DFT results

When Li8As2Te (Immm, #71) is calculated with r2SCAN, the heavier-carrier mean m* is 0.59 mₑ.

We ran r2SCAN on hexagonal dilithium peroxide (P6_3/mmc, #194) and found that its heavier-carrier mean m* is 3.78 mₑ and its ⟨m*⟩(heavier carrier)/⟨m*⟩(lighter carrier) is 4.00.